Simulation summary

tetragonal FeMnAs, neutral missing arsenic atom, in the arsenic-rich limit by DFT (r2SCAN) => formation energy before relaxation 2.83 eV, change in net magnetic moment -1.1 μB
CdP2 in I4122, Ge on P's site by DD-RSH-CAM => transition level ε(+1/0) measured from the VBM 0.17 eV, transition level ε(+1/0) measured down from the CBM 1.28 eV, transition level ε(0/-1) measured from the VBM 0.40 eV, transition level ε(0/-1) measured down from the CBM 1.05 eV
RhPtIn4 in P4/mmm, (100) surface, ending in half a plane of RhIn2 over PtIn2 by DFT (r2SCAN) => surface energy σ 1.04 J/m2
Al7YN8 in Cm, #8, praseodymium-for-yttrium substitution, growth conditions giving the lowest defect formation energy by r2SCAN with HSE06 band edges (remark: further charges may be stable) => defect formation energy at the valence band maximum (q = 0) 1.02 eV
orpiment (As2S3) in P21/c by r2SCAN+rVV10 with HSE06 band edges => depth of the n-type pinning level below E_C 0.35 eV
MgCa3O4 in Cmmm, #65, lithium-for-magnesium substitution by r2SCAN with HSE06 band edges (remark: further charges may be stable) => zero-phonon transition energy for electron capture by the q = 0 defect 4.81 eV, Franck-Condon shift d_FC for capture of an electron by a center of charge 0 1.05 eV, ⟨ħω⟩ (e⁻ capture, initial q = 0) 55 meV, lower limit of the Huang-Rhys parameter for electron capture at q = 0 19.2, classical barrier for nonradiative electron capture in the 0 charge state 3.35 eV, peak emission energy E_em for electron capture at charge 0 (if radiative) 3.75 eV
calcium metastannate in R-3, #148, chromium-for-tin substitution by hybrid DFT (HSE06) => transition level ε(+2/+1) measured from the VBM 0.59 eV, transition level ε(+2/+1) measured down from the CBM 4.21 eV, transition level ε(+1/0) measured from the VBM 1.40 eV, transition level ε(+1/0) measured down from the CBM 3.39 eV, transition level ε(0/-1) measured from the VBM 2.55 eV, transition level ε(0/-1) measured down from the CBM 2.25 eV
Hf7TiO16 in P-1, (111) surface, ending in 4 O over 4 O and 4 O, from the bulk band edges by DFT (r2SCAN) => ionization potential (IP) 7.20 eV